Simulation summary

HSE06 on r2SCAN+rVV10 geometries predicts that a free-standing (001) slab of monoclinic (P21/c) ZrO2 with 6 cation layers (27 Å² surface cell, 2 HF added to each of the top and bottom faces) (remark: not checked against measurements; sensitive to the arrangement of H; the k-mesh can miss a band edge) has an electron affinity E_vac − EC (bulk EC, avg. of both faces) of 2.89 eV.
HSE06 on r2SCAN+rVV10 geometries predicts that a polar o-phase (Pca21) HfO2 (010) film with 2 layers of metal ions and vacuum on both sides (uncapped clean surfaces, c-axis polar) (remark: not checked against measurements; the k-mesh can miss a band edge) has an electron affinity E_vac − EC (bulk EC, avg. of both faces) of 2.09 eV.
r2SCAN+rVV10 predicts that a polar o-phase (Pca21) Hf0.5Zr0.5O2 (001) film with 6 layers of metal ions and vacuum on both sides (polar axis c, Hf and Zr in alternate planes, with 1 × (O replaced by N on the positive face and H⁺ added on the negative face) per 26 Å² cell) (remark: not checked against measurements; sensitive to the arrangement of H; the k-mesh can miss a band edge) has an electron affinity (EA) based on the bulk conduction band edge, on the face with positive polarisation charge of 3.58 eV and a χ (bulk CBM, P⁻ surface) of 2.05 eV.
HSE06 on r2SCAN+rVV10 geometries predicts that a free-standing (100) film of 6 cation layers cut from brookite (Pbca) TiO2 (indexed on a 9.2 × 5.4 × 5.1 Å cell, with 1 × (O added as a peroxide) on each face per 28 Å² cell) (remark: not checked against measurements; the k-mesh can miss a band edge) has an electron affinity E_vac − EC (bulk EC, avg. of both faces) of 5.04 eV.